HISS gives interstitial O atom in the vicinity of the a-Al$_2$O$_3$/a-InGa$_3$Zn$_2$O$_8$ interface (0.8 Å from interface 1 on the a-InGa$_3$Zn$_2$O$_8$ side, q = +1: 1 O + 1 Zn neighbours, q = -2: 1 Al + 1 Ga + 1 Zn neighbours) (remark: one site in one model; includes a wider rearrangement of the stack; the defect moves or rebonds away from this site; not converged with the cell's size; its depth differs with its charge; the same calculation in HSE06 missed its lab check) an E(0/-2) − E$_V$, with E$_V$ of amorphous InGa$_3$Zn$_2$O$_8$ of 2.62 eV.